Calculated properties

When aqueous [Ir(C6H5N3)(H2O)5]³⁺ (octahedral, singlet, ligand bound by 1 ring N, protonated at ring N; ligand, in any protonation state: benzotriazole) is calculated with B3LYP-D4/C-PCM with 12 explicit outer waters, the ⟨r(Ir–N_ring)⟩ is 2.015 angstrom, the d_avg(Ir–OH₂) is 2.069 angstrom, the number of solute–H···OH₂ hydrogen bonds to the outer waters is 11 and the H-bond count with outer waters (solute as acceptor) is 1.